Computed values

Task: estimate the DFT (PBE) result for theta-aluminum(III) oxide(001) surface (21.9 Å thin film) (remark: doubtful: it includes the strain energy of another functional's geometry).
Answer: surface energy per unit area 1.5 J m-2
Experiment gives Al2O3 (phase not stated) a mean surface energy of 0.905 J/m² (face).

Task: estimate the PET-OMAD-S+D3(BJ) (machine-learned potential) result for Cu4TiS4(001) surface (space group I-42m) (10.5 Å thin film).
Answer: surface energy per unit area 0.7 J m-2

Q: What does DFT-LDA give for the (11-20) surface of Ga4AlP5 (space group R3m) (3.8 Å film)?
A: The surface energy per unit area is 0.8 J m-2.

Task: estimate the DFT (PBE) result for CoAl6(100) surface (space group C2/m) (12.9 Å thin film).
Answer: surface energy per unit area 0.7 J m-2

Q: What does r2SCAN+rVV10 give for tellurium-I(0001) surface (15.9 Å thin film) (remark: doubtful: it includes the strain energy of another functional's geometry)?
A: The surface energy per unit area is 0.6 J m-2.

Q: What does DFT (PBE) give for Cd6S3TeSe2(10-10) surface (space group P31m) (19.5 Å thin film)?
A: The surface energy per unit area is 0.2 J m-2.

Q: What does DFT (PBEsol) give for CaBi2(110) surface (space group Cmcm) (9.1 Å thin film)?
A: The surface energy per unit area is 0.6 J m-2.

Q: What does PET-OMAD-S (machine-learned potential) give for tetragonal germanium disulphide(110) surface (space group I-42d) (13.8 Å thin film)?
A: The surface energy per unit area is 0.6 J m-2.

Task: estimate the PET-OMat-S+D3(BJ) (machine-learned potential) result for ordered MgSe0.75Te0.25(010) surface (space group Cm) (4.3 Å thin film).
Answer: surface energy per unit area 0.5 J m-2

Q: What does r2SCAN meta-GGA give for the (100) surface of Cu3Se2 (space group P-421m) (12.5 Å film) (remark: doubtful: it includes the strain energy of another functional's geometry)?
A: The surface energy per unit area is 1.1 J m-2.

Task: estimate the rigid-ion Morse (force field) result for scandium orthoaluminate perovskite(001) surface (7.4 Å thin film).
Answer: surface energy per unit area 2.3 J m-2

Task: estimate the PBE+D3(BJ) result for ordered InAs0.5Sb0.5(100) surface (space group Pmn21) (4.5 Å thin film) (remark: doubtful: it includes the strain energy of another functional's geometry).
Answer: surface energy per unit area 0.5 J m-2

Task: estimate the PBE+D3(BJ) result for AuAl(100) surface (space group P21/m) (12.8 Å thin film) (remark: doubtful: it includes the strain energy of another functional's geometry).
Answer: surface energy per unit area 1.7 J m-2

Q: What does r2SCAN+D3(BJ)+SOC give for epsilon-Ag3Sn(100) surface (7.3 Å thin film) (remark: doubtful: it includes the strain energy of another functional's geometry)?
A: The surface energy per unit area is 1.0 J m-2.

Q: What does BLYP give for the (010) surface of WP2 (space group Cmc21) (5.6 Å film)?
A: The surface energy per unit area is 0.9 J m-2.

Task: estimate the r2SCAN meta-GGA result for CuPt-ordered Ga0.5Al0.5As(11-20) surface (10.2 Å thin film) (remark: doubtful: it includes the strain energy of another functional's geometry).
Answer: surface energy per unit area 0.8 J m-2